DFT-r2SCAN run on tetragonal PtMnHf2 [P4/mmm] finished: modulus of the manganese nuclear quadrupole coupling e²Qq/h = 1.11 MHz, maximum manganese nuclear quadrupole resonance (NQR) frequency = 0.333 MHz, EFG Vzz (Pt) = 13.4 ×10²¹ V/m², Pt-site field-gradient asymmetry parameter = 0.00
DFT-r2SCAN run on hexagonal Ir3Sc2Si [P63/mmc] finished: modulus of the iridium nuclear quadrupole coupling e²Qq/h = 519 MHz, maximum iridium nuclear quadrupole resonance (NQR) frequency = 285 MHz
DFT-r2SCAN run on VWCoIr [Pmmm] finished: modulus of the iridium nuclear quadrupole coupling e²Qq/h = 121 MHz, maximum iridium nuclear quadrupole resonance (NQR) frequency = 60.6 MHz
DFT-r2SCAN run on monoclinic AuPd [C2/m] finished: modulus of the gold nuclear quadrupole coupling e²Qq/h = 12.2 MHz, maximum gold nuclear quadrupole resonance (NQR) frequency = 6.74 MHz
DFT-r2SCAN run on La3Ir4Sn4 [I-43m] finished: modulus of the iridium nuclear quadrupole coupling e²Qq/h = 76.6 MHz, maximum iridium nuclear quadrupole resonance (NQR) frequency = 38.3 MHz
DFT-r2SCAN run on orthorhombic Al10Ir2Ca [Cmcm] finished: modulus of the iridium nuclear quadrupole coupling e²Qq/h = 104 MHz, maximum iridium nuclear quadrupole resonance (NQR) frequency = 52.9 MHz
DFT-r2SCAN run on monoclinic Zn2Au2Li [C2/m] finished: modulus of the gold nuclear quadrupole coupling e²Qq/h = 116 MHz, maximum gold nuclear quadrupole resonance (NQR) frequency = 58.2 MHz
DFT-r2SCAN run on rhombohedral Al2AuBa [R3m] finished: modulus of the gold nuclear quadrupole coupling e²Qq/h = 351 MHz, maximum gold nuclear quadrupole resonance (NQR) frequency = 175 MHz
DFT-r2SCAN run on orthorhombic Zn5AuCu [Imma] finished: modulus of the gold nuclear quadrupole coupling e²Qq/h = 153 MHz, maximum gold nuclear quadrupole resonance (NQR) frequency = 76.9 MHz
DFT-r2SCAN run on tetragonal IrRh3La2Si4 [P-4m2] finished: modulus of the iridium nuclear quadrupole coupling e²Qq/h = 145 MHz, maximum iridium nuclear quadrupole resonance (NQR) frequency = 72.6 MHz
DFT-r2SCAN run on HfIr4Zn2Sn [P4/mmm] finished: modulus of the iridium nuclear quadrupole coupling e²Qq/h = 304 MHz, maximum iridium nuclear quadrupole resonance (NQR) frequency = 152 MHz
DFT-r2SCAN run on orthorhombic Zn3Au2Cu [Cmmm] finished: modulus of the gold nuclear quadrupole coupling e²Qq/h = 102 MHz, maximum gold nuclear quadrupole resonance (NQR) frequency = 51.2 MHz